Simulation summary

According to DFT (r2SCAN), TaVPt6 (#65) has a mean Ta–neighbor distance (12 nearest neighbors) of 2.785 Å. At the DFT (r2SCAN) level, TaNb2Pd6Al3 (#65) shows a mean Ta–neighbor distance (12 nearest neighbors) of 2.879 Å.